Formula	Space group	System	Method	Closest He-Ti contact [angstrom]	Closest He-Si contact [angstrom]	He offset from the closest perfect-lattice Si position (a vacancy) [angstrom]
titanium disilicide	Fddd	helium interstitial defect (Heᵢ), lowest-energy site, He coordinated by 1 Ti and 2 Si, host Si pushed off lattice sites	r2SCAN	1.75	2.08	1.08